First-principles data

r2SCAN+rVV10//rev-vdW-DF2 predicts that I adlayer on the Rh(111) surface (in-plane cell area 1.01 nm²) (remark: the slab's lower magnetic state isn't used) has a mean formation energy per adsorbate (1.0 per nm², against I2(g)) of -2.57 eV, a mean formation energy per adsorbate (2.0 per nm², against I2(g)) of -2.56 eV, a mean formation energy per adsorbate (3.0 per nm², against I2(g)) of -2.55 eV, a mean formation energy per adsorbate (4.0 per nm², against I2(g)) of -2.53 eV, a mean formation energy per adsorbate (5.0 per nm², against I2(g)) of -2.40 eV and a mean formation energy per adsorbate (6.0 per nm², against I2(g)) of -2.23 eV.

optB88-vdW//rev-vdW-DF2 gives an atomic Cl adlayer on Si-terminated hexagonal MoSi2(10-11) (in-plane cell area 1.07 nm²) (remark: not checked against measurements; the surface itself rearranges; at best metastable in rev-vdW-DF2; may be far too high, as forms that rebuild the surface were set aside) a mean formation energy per adsorbate (13.1 per nm², against Cl2(g)) of -1.48 eV.

r2SCAN+rVV10//rev-vdW-DF2 gives N(CH3)2 on Al-terminated theta-CuAl2(001) (in-plane cell area 1.46 nm²) (remark: not checked against measurements; the surface itself rearranges) a mean formation energy per adsorbate (4.8 per nm², against CH4(g), NH3(g) and H2(g)) of 1.20 eV and a mean formation energy per adsorbate (5.5 per nm², against CH4(g), NH3(g) and H2(g)) of 1.35 eV.

rev-vdW-DF2 predicts that an adlayer of CN on Co/Si-terminated CoSi(100) (1.17 nm² cell) (remark: not checked against measurements; the surface itself rearranges; at best metastable in rev-vdW-DF2) has a mean formation energy per adsorbate (12.8 per nm², against CH4(g), NH3(g) and H2(g)) of 3.11 eV.

optB88-vdW//rev-vdW-DF2 predicts that NH2 adsorbed on Ni(111) (in-plane cell area 0.85 nm²) (remark: not checked against measurements; at best metastable in rev-vdW-DF2) has a mean formation energy per adsorbate (14.2 per nm², against NH3(g) and H2(g)) of 0.31 eV.

r2SCAN+rVV10//rev-vdW-DF2 predicts that CH3O adsorbed on N/Ti-terminated TiN(100) (in-plane cell area 1.07 nm²) (remark: not checked against measurements) has a mean formation energy per adsorbate (0.9 per nm², against CH4(g), H2O(g) and H2(g)) of -0.11 eV, a mean formation energy per adsorbate (1.9 per nm², against CH4(g), H2O(g) and H2(g)) of -0.14 eV, a mean formation energy per adsorbate (3.7 per nm², against CH4(g), H2O(g) and H2(g)) of -0.17 eV, a mean formation energy per adsorbate (5.6 per nm², against CH4(g), H2O(g) and H2(g)) of -0.17 eV, a mean formation energy per adsorbate (6.5 per nm², against CH4(g), H2O(g) and H2(g)) of -0.17 eV and a mean formation energy per adsorbate (8.4 per nm², against CH4(g), H2O(g) and H2(g)) of -0.11 eV.

RPBE//rev-vdW-DF2 predicts that the C49-TiSi2(021) slab (bulk axes a < c < b) with a layer of Cl adatoms on its Si-terminated surface (in-plane cell area 1.36 nm²) (remark: not checked against measurements; the surface itself rearranges) has a mean formation energy per adsorbate (8.8 per nm², against Cl2(g)) of -1.64 eV.

optB88-vdW//rev-vdW-DF2 predicts that an adlayer of MoCp on Si-terminated Mo3Si(110) (in-plane cell area 1.35 nm²) (remark: not checked against measurements; at best metastable in rev-vdW-DF2; a forced packing, past saturation) has a mean formation energy per adsorbate (5.9 per nm², against Mo(s), CH4(g) and H2(g)) of 6.85 eV.

r2SCAN+rVV10//rev-vdW-DF2 predicts that an adlayer of atomic C on Al/Ir-terminated IrAl(110) (1.02 nm² cell) (remark: not checked against measurements) has a mean formation energy per adsorbate (1.0 per nm², against CH4(g) and H2(g)) of 2.40 eV, a mean formation energy per adsorbate (3.9 per nm², against CH4(g) and H2(g)) of 2.79 eV, a mean formation energy per adsorbate (4.9 per nm², against CH4(g) and H2(g)) of 2.96 eV and a mean formation energy per adsorbate (5.9 per nm², against CH4(g) and H2(g)) of 3.04 eV.

RPBE//rev-vdW-DF2 gives the (112) facet of tetragonal WSi2, Si-terminated, with adsorbed (CH3)3CN (in-plane cell area 1.66 nm²) (remark: not checked against measurements; the surface itself rearranges; a forced packing, past saturation) a mean formation energy per adsorbate (4.8 per nm², against CH4(g), NH3(g) and H2(g)) of 5.37 eV.

optB88-vdW//rev-vdW-DF2 gives an adlayer of SiCl on Co/Si-terminated CoSi2(110) (1.21 nm² cell) (remark: not checked against measurements; the surface itself rearranges; at best metastable in rev-vdW-DF2; a forced packing, past saturation) a mean formation energy per adsorbate (10.7 per nm², against SiH4(g), HCl(g) and H2(g)) of -1.00 eV.

optB88-vdW//rev-vdW-DF2 gives an adlayer of CH3O on Ru(10-11) (0.93 nm² cell) (remark: the surface itself rearranges) a mean formation energy per adsorbate (13.0 per nm², against CH4(g), H2O(g) and H2(g)) of 1.27 eV.